Computed values

| Compound | Symmetry | System | Theory | Result |
|---|---|---|---|---|
| C1 Ge1 Sn6 | R3m | pressurized to 2 GPa | DFT-PBEsol | density of states within about 0.2 eV of the Fermi level 0.334 states/eV per atom |
| VRu2HfN4 | P3m1 | - | DFT-PBEsol | density of states within about 0.2 eV of the Fermi level 0.548 states/eV per atom |
| ordered HfCuGe0.5Si0.5Sb | P-4m2 | - | r2SCAN-L | density of states within about 0.2 eV of the Fermi level 0.199 states/eV per atom |
| UNi2In | Fm-3m | +3.6% biaxial strain in the (001) plane, other dimensions held | r2SCAN+rVV10 | density of states within about 0.2 eV of the Fermi level 1.506 states/eV per atom; mean Fermi velocity 1.806 10⁵ m/s; energy relative to the unstrained cell 42.72 meV/atom; mean in-plane stress, positive in tension 10.61 GPa |
| Co2 V1 | Fd-3m | - | DFT-PBEsol | density of states within about 0.2 eV of the Fermi level 1.944 states/eV per atom; shear modulus (Hill average) 129.5 GPa; Young's modulus (Hill average) 333.6 GPa; elastic constant C11 399.3 GPa; elastic constant C12 193.5 GPa; elastic constant C44 151.1 GPa |
| Cu1 Pd1 S1 Sb1 Se1 | Cmc2_1 | - | DFT-PBEsol | density of states within about 0.2 eV of the Fermi level 0.418 states/eV per atom |
| Mo1 Ru5 | Cmmm | pressurized to 3 GPa | DFT-PBEsol | density of states within about 0.2 eV of the Fermi level 1.071 states/eV per atom |
| Ca1 Ir1 Pt1 Sn4 Sr1 | Amm2 | - | r2SCAN+SOC | density of states within about 0.2 eV of the Fermi level 0.373 states/eV per atom |
| Ga2 Ru3 Ta3 | R3m | - | DFT (LDA) | density of states within about 0.2 eV of the Fermi level 0.673 states/eV per atom |
| Nb1 W7 | P4/mmm | uniaxially strained by +1.2% along [110] | DFT-PBEsol | density of states within about 0.2 eV of the Fermi level 0.372 states/eV per atom; energy relative to the unstrained cell 2.967 meV/atom; uniaxial stress, positive in tension 4.962 GPa |
| ordered V2In0.5Al0.5C | P-6m2 | - | hybrid DFT (HSE06) | density of states within about 0.2 eV of the Fermi level 0.434 states/eV per atom |
| Ag3 In1 | I4/mmm | uniaxially strained by +0.8% along [001] | mBEEF | density of states within about 0.2 eV of the Fermi level 0.285 states/eV per atom; mean Fermi velocity 13.05 10⁵ m/s; energy relative to the unstrained cell 0.148 meV/atom; uniaxial stress, positive in tension 0.275 GPa |